Computed values

| crystal | method | remark | result |
|---|---|---|---|
| amorphous Ge35Sb15S50 | r2SCAN with HSE06's shift | a learned potential made the glass | refractive index (1550 nm) 3.014 |
| amorphous Ti74Nb20Bi6 oxide | r2SCAN with HSE06's shift | a learned potential made the glass | calculated Tauc gap 3.93 eV; refractive index (633 nm) 2.358 |
| amorphous Si₀.₈₉Al₀.₁₁O₀.₅₁N₀.₉₅ | r2SCAN with HSE06's shift | a learned potential made the glass | calculated Tauc gap 5.14 eV; refractive index (633 nm) 1.884 |
| amorphous Zr₆₀Si₄₀ | r2SCAN | a learned potential made the glass | material density 5.654 g/cm^3; mean coordination 11.8; bond length averaged over all bonds 3.017 Å; energy of formation -0.624 eV per atom |
| amorphous Co₇₇Ni₅B₁₈ (at.%) | r2SCAN | a learned potential made the glass | material density 8.454 g/cm^3; mean coordination 12.2; bond length averaged over all bonds 2.410 Å; energy of formation 0.0403 eV per atom |
| amorphous Hf₀.₅₄Si₀.₃₉Al₀.₀₇O₀.₇₉N₀.₇₉ | r2SCAN with HSE06's shift | a learned potential made the glass | calculated Tauc gap 3.78 eV; refractive index (633 nm) 2.185 |
| amorphous Si57B33P10 oxide | r2SCAN | a learned potential made the glass | low-frequency dielectric constant 3.57 |
| amorphous Al₂O₃–SiO₂–Y₂O₃ (34.6 mol% Al₂O₃, 46.2 mol% SiO₂, 19.2 mol% Y₂O₃) | r2SCAN | a learned potential made the glass | low-frequency dielectric constant 8.82 |
| amorphous Ga₂₀Ge₂₅As₆Se₄₉ (at.%) | r2SCAN | a learned potential made the glass | low-frequency dielectric constant 15.8 |
| amorphous Co₅₁Fe₂₉P₂₀ (at.%) | r2SCAN | a learned potential made the glass | material density 7.758 g/cm^3; mean coordination 12.2; bond length averaged over all bonds 2.516 Å; energy of formation -0.129 eV per atom |
| amorphous Sb60Si7Te17S16 | r2SCAN with HSE06's shift | a learned potential made the glass | refractive index (1550 nm) 5.005 |
| amorphous SiO₂–K₂O–Al₂O₃ (77.3 mol% SiO₂, 18.4 mol% K₂O, 4.3 mol% Al₂O₃) | r2SCAN with HSE06's shift | a learned potential made the glass | calculated Tauc gap 6.22 eV; refractive index (633 nm) 1.502 |